DFT-r2SCAN predicts that molybdenum interstitial in amorphous La2Si2O7 (charge state +5, EF at midgap, averaged over the lowest-energy site of each cell) (remark: not checked against measurements; a learned potential made the glass) has a solution energy (against bulk Mo) of 0.61 eV and a solution energy (against a free Mo atom) of -5.00 eV. r2SCAN (VASP) gives Sb on N's site at the intrinsic stacking fault on (111) in cubic AlN (F-43m, no. 216) (charge state 0) (remark: not checked against measurements) a segregation energy (on the site nearest the fault plane, negative if bound) of 0.352 eV and a segregation energy (on the lowest site near the fault, negative if bound) of -0.142 eV. DFT-HSE06 predicts that an added S atom (bonded to 1 H at 1.34 Å and 2 Si at 2.27 to 2.42 Å; 1.3 Å into the amorphous SiO2 from the interface at the Si face (0001) of 4H-SiC) at a Si dangling bond (backed by three C) with added SH (charge 0; 0.8 Å into the amorphous SiO2 from the interface at the Si face (0001) of 4H-SiC) in a stack of 4H-SiC with SiO2 films on its polar faces (remark: one small model of the interface) has an intrinsic-atomic-orbital (IAO) charge of S (ground state) of -0.13 e. r2SCAN + Landauer transport predicts that Σ3 (111)[1-10] symmetric tilt grain boundary of CsCl-structured NiAl with substitutional Co on Ni sites (with 7.04 solute atoms per square nanometre) (remark: this method missed its lab check on pure metals' clean boundaries; what a magnetic solute adds depends strongly on the functional; the functionals differ on the solute's moment; may not be converged) has a specific resistance added to the clean boundary's of 0.473 fΩ m², a specific resistance of 1.17 fΩ m², a mean electron reflection probability of 55.9 % and a Landauer conductance per area of 0.4765 ×10¹⁵ S/m². r2SCAN ΔSCF on r2SCAN+rVV10 geometries gives a surface Co atom (bonded to 9 Co, and to S of the adsorbate; 0.1 Å above the adsorbate-free surface's top heavy atom; one of 2 alike) beside intact adsorbed H2S on clean Co(0001) (adsorbed at an areal density of 1.19/nm²) (remark: at best metastable, as a reacted form is lower; about the mean of a spin-split line) a core-level Co 2p3/2 binding-energy shift (relative to the substrate's own line) of -0.10 eV, an initial-state part of the Co 2p3/2 shift (relative to the substrate's own line) of -0.21 eV and a final-state (screening) part of the Co 2p3/2 shift (relative to the substrate's own line) of 0.11 eV. RPBE//rev-vdW-DF2 gives the HfSi(210) surface reaction SiHF2* → SiHF* + F* (Si-terminated slab, cell edges b < c < a) (remark: not checked against measurements) a reaction energy (each species adsorbed separately) of -0.26 eV. binary-encounter-Bethe (BEB) theory on G0W0 levels//ωB97X-D3(BJ) predicts that gaseous InMe(dmp) (name: (3-dimethylaminopropyl)(methyl)indium) (remark: not checked against measurements) has an electron-impact ionization rate coefficient (Maxwellian electrons, kT = 2 eV) of 1.8e-15 m³/s, an electron-impact ionization rate coefficient (Maxwellian electrons, kT = 3 eV) of 9.1e-15 m³/s, an electron-impact ionization rate coefficient (Maxwellian electrons, kT = 5 eV) of 4.4e-14 m³/s and an electron-impact ionization rate coefficient (Maxwellian electrons, kT = 10 eV) of 1.9e-13 m³/s. r2SCAN on HSE06 geometries predicts that an Os-on-Ti substitution in tetragonal SrTiO3 (charge 0, spin 1, about C1 symmetry, nucleus: Os with 6 O at 1.93 to 2.00 Å, part of the defect and with the most spin) (remark: some of the distortion may be the host's own) has a net spin on the atom (in its Voronoi cell) of 1.291 electrons.